| Crystal | Space group | Method | Result |
|---|---|---|---|
| (01-1)-oriented TlSbSeS surface | P-1, No. 2 | r2SCAN+rVV10 | surface energy γ 0.29 J/m^2 |
| Y3NTe3 | P2_1/c, No. 14 | r2SCAN+rVV10 | heat of formation -1.79 eV atom⁻¹ |
| AlBe4KAsP3 | Imm2, No. 44 | r2SCAN+rVV10 | shear modulus of elasticity 39 GPa; elastic modulus 96 GPa |
| Zr3Sm2O9 | C2, No. 5 | r²SCAN | static dielectric constant 28.4 |